We ran DFT (r2SCAN) on Rh2MgSc (Fm-3m, No. 225) and found that its ρph(300 K) along the best-conducting direction (r2SCAN) is 4.68 μΩ-cm, its resistivity ratio of the least conductive to the most conductive direction at the r2SCAN level is 1, its phonon-limited resistivity at 77 K from the Ziman formula (r2SCAN) is 0.71 μΩ-cm, its phonon-limited temperature coefficient of resistivity α (r2SCAN, 300 K) is 0.365 % per K, its r2SCAN Drude scattering time τ at room temperature is 29.1 fs and its plasma energy ħω_p (r2SCAN) is 5.99 eV. We ran DFT (r2SCAN) on Ru6ScP4 (P-6m2, No. 187) and found that its ρph(300 K) along the best-conducting direction (r2SCAN) is 23.74 μΩ-cm. We ran DFT (r2SCAN) on AuAgNa4 (P4/mcc, No. 124) and found that its ρph(300 K) along the best-conducting direction (r2SCAN) is 2.40 μΩ-cm, its resistivity ratio of the least conductive to the most conductive direction at the r2SCAN level is 4.87, its phonon-limited resistivity at 77 K from the Ziman formula (r2SCAN) is 1.06 μΩ-cm, its phonon-limited temperature coefficient of resistivity α (r2SCAN, 300 K) is 0.345 % per K, its r2SCAN Drude scattering time τ at room temperature is 29.1 fs and its plasma energy ħω_p (r2SCAN) is 5.75 eV. When PtLaSb (P63mc, No. 186) is calculated with DFT (r2SCAN), the ρph(300 K) along the best-conducting direction (r2SCAN) is 55.37 μΩ-cm, the resistivity ratio of the least conductive to the most conductive direction at the r2SCAN level is 3.26, the phonon-limited resistivity at 77 K from the Ziman formula (r2SCAN) is 15.04 μΩ-cm, the phonon-limited temperature coefficient of resistivity α (r2SCAN, 300 K) is 0.34 % per K, the r2SCAN Drude scattering time τ at room temperature is 21.8 fs and the plasma energy ħω_p (r2SCAN) is 1.76 eV.